Calculations on Cd3Se2Te in C2 with DFT (r2SCAN) (remark: without LO-TO splitting) yield a top zone-centre optical mode of 185 cm-1.
With GFN1-xTB (tight binding), we obtain for B3AlP3As in Amm2 (at 3 GPa) (remark: without LO-TO splitting) a top zone-centre optical mode of 718 cm-1.